At the hybrid DFT (HSE06) level, a pair made of a Hf-for-Al substitution and a Si-for-Al substitution in alpha-aluminium oxide (R-3c) (charge +1, spin 1/2, about C3 symmetry, nucleus: O with 2 Al at 1.80 to 1.81 Å and 1 Hf at 2.04 Å, 2.39 Å from the atom with the most spin, mean of 3 alike) (remark: this charge is never the stable one) shows a ¹⁷O isotropic hyperfine coupling constant of -64.2 MHz, a ¹⁷O anisotropic hfi parameter (A∥ − a)/2 of -17.0 MHz, a ¹⁷O NQCC of -2.65 MHz, a nuclear quadrupole coupling asymmetry η of 0.67, a net spin within the atom's Voronoi cell of 0.112 electrons and a s-projected spin magnetization within the atom's PAW sphere of 0.007 electrons.
At the r2SCAN on r2SCAN+rVV10 geometries level, intact adsorbed BCl3 on a-Si3N4 with 4.3 F/nm² and 4.3 NH/nm² (adsorbed at an areal density of 0.86/nm²) (remark: one small patch, and a learned potential made the glass; the surface is metastable, as it has a lower form) shows a ΔE_vac relative to the adsorbate-free surface of 1.40 eV.
At the ωB97M-V/C-PCM//B3LYP-D4 with no outer waters and a literature proton hydration energy level, the aqueous equilibrium [Ca(C2H5O7P2)(H2O)6]⁻ ⇌ [Ca(C2H4O7P2)(H2O)5]²⁻ + H2O + H⁺ (ligand, in any protonation state: 1-hydroxyethane-1,1-diphosphonate) (remark: the same calculation in ωB97M-V/SMD missed its lab check) shows a pKa (25 °C) of 11.9.
At the LC-ωPBE-D3(BJ)/SMD//B3LYP-D4 with no outer waters level, the aqueous equilibrium [Zr(OH)2(H2O)6]²⁺ + C2H4O2 ⇌ [Zr(C2H3O2)(OH)(H2O)5]²⁺ + 2 H2O (ligand, in any protonation state: acetate) (remark: not checked against measurements, and ωB97M-V/SMD's mean absolute error on binding constants is 9.3 log units) shows a log K at 25 °C of 5.8.
According to r2SCAN+rVV10, a two-dimensional NbOCl2 monolayer with the NbOI2-type lattice (-2% uniaxial strain along the metal-oxygen chain axis, other axis clamped, relaxed from a polar start) (remark: not checked against measurements; it has no polar well) has a metal-oxygen chain-axis lattice constant of 3.788 Å, a repeat distance along the halogen-bridged axis of 6.680 Å, a thickness from atomic positions (z_max − z_min) of 3.91 Å, a metal dimerisation, long minus short metal-metal distance across the halogen bridges of 0.833 Å, a σ^2D along the metal–oxygen chain axis (positive if tensile) of -2.75 N/m and a 2D stress along the halogen-bridged axis (sign convention: tension > 0) of -0.07 N/m.
At the optB88-vdW//rev-vdW-DF2 level, the elementary step Ir(CH2CHCH2)3* → Ir(CH2CHCH2)2(CH2CCH2)* + H* on NH-covered Ir(211) with 7.7 preadsorbed NH per nm² (lateral cell area: 1.82 nm²) (remark: the same calculation in rev-vdW-DF2 missed its lab check on clean surfaces' barriers) shows an intrinsic activation energy of the surface step, from the adsorbed reactant of 0.78 eV, a transition-state energy relative to the gas-phase reactant of -0.95 eV and a change in transition-state energy from the clean surface, with both energies relative to the gas of 3.02 eV.
According to r2SCAN molecular dynamics, the recoil ejection of Mo from the surface of (100)-oriented molybdenum with 1.3 × 10¹⁴ nitrogen atoms/cm² added to its bare surface (outward normal kick of 6.792 eV, Mo site with 9 Mo-Mo and 1 Mo-N bonds to the surface, 0.60 Å down from the uppermost atom, 0.79 nm² surface cell at 0 K, one trajectory) has an upward displacement of the Mo atom at 15.27 fs of 0.55 Å, an upward displacement of the Mo atom at 31.71 fs of 1.08 Å, an upward displacement of the Mo atom at 48.55 fs of 1.56 Å, an upward displacement of the Mo atom at 68.2 fs of 2.03 Å, an upward displacement of the Mo atom at 93.46 fs of 2.52 Å and an upward displacement of the Mo atom at 127.15 fs of 3.02 Å.
At the DD-RSH-CAM level, a Gd-for-Ga substitution in zinc-blende gallium(III) phosphide (remark: this charge state isn't settled) shows a nearest-neighbor Gd-P distance (charge state +2) of 2.70 Å, a Δr(Gd) from the lattice site, q = +2 of 1.00 Å, a nearest-neighbor Gd-P distance (charge state +1) of 2.64 Å, a Δr(Gd) from the lattice site, q = +1 of 0.69 Å, a nearest-neighbor Gd-P distance (charge state 0) of 2.60 Å and a Δr(Gd) from the lattice site, q = 0 of 0.31 Å.